Calculated properties

r2SCAN+D3(BJ)+SOC run on brownmillerite-type Sr₂In₂O₅, -0.8% uniaxial strain along [100] finished: theoretical bandgap energy = 1.5 eV